crystal, system, method, remark, result
clean (10-10) facet of Ru, "reaction HfCl4 → HfCl3* + Cl* at a full inhibitor layer of (dimethylamino)trimethylsilane (bound by SiMe3(NMe2) → SiC5H14N* + ½ H2; 2.2 per nm²), in-plane cell area 0.92 nm²", optB88-vdW//r²SCAN+rVV10, not checked against measurements; its electronic state is in doubt; r2SCAN+rVV10's magnetism here may be an artefact, "ΔE, separated reactants → adsorbed products -1.87 eV"
clean TiN(100) surface, "reaction Mn(EtCp)2 → C14H17Mn* + H* (by C-H scission, on the surface's metal atoms; Mn(EtCp)2 = bis(ethylcyclopentadienyl)manganese), in-plane cell area 1.16 nm²", r²SCAN+rVV10, not checked against measurements; the gas's spin state is unsure; the product is barely a minimum, "ΔE, separated reactants → adsorbed products -1.28 eV"
clean (0001) facet of Co, "reaction C4H7O* + H2O → butanal + OH* at a full inhibitor layer of butanal (bound by butanal → C4H7O* + ½ H2; 6.1 per nm²), in-plane cell area 1.47 nm²", optB88-vdW//r²SCAN+rVV10, r2SCAN+rVV10 missed its lab check on layers' densities and losses; other bonds change too, "ΔE_rxn (separated reactants → separated products) 1.04 eV; byproduct desorption energy, E_des 0.20 eV"
amorphous SiO2 surface with an OH density of 4.1 nm⁻² and chemisorbed O-Co(C5H5)* formed when cobaltocene reacts at O-H* and releases CpH, "reaction Co(C5H5)* + H2 → CoH* + CpH, in-plane cell area 1.45 nm²", ωB97M-V//r²SCAN+rVV10, not checked against measurements; one patch of a glass that a learned potential made; the precursor's own reaction is doubtful; the slab has a lower form, "ΔE, separated reactants → adsorbed products 0.64 eV; ΔE_rxn (separated reactants → separated products) 1.86 eV; byproduct desorption energy, E_des 1.22 eV"